DFT results

r²SCAN predicts that C4 Pt1 Zr6 (#63) has a Drude plasma frequency of 2.86 eV, a root-mean-square Fermi velocity of 3.98 ×10⁵ m/s, a ρλ of 26.2 ×10⁻¹⁶ Ω m², a minimum plasma frequency of 1.65 eV, a maximum plasma frequency of 3.86 eV and a ρ × λ (best axis) of 15.0 ×10⁻¹⁶ Ω m².
r²SCAN gives B2 Dy1 Ni2 (#15) a Drude plasma frequency of 3.48 eV, a root-mean-square Fermi velocity of 3.51 ×10⁵ m/s, a ρλ of 15.6 ×10⁻¹⁶ Ω m², a minimum plasma frequency of 2.66 eV, a maximum plasma frequency of 4.02 eV and a ρ × λ (best axis) of 12.2 ×10⁻¹⁶ Ω m².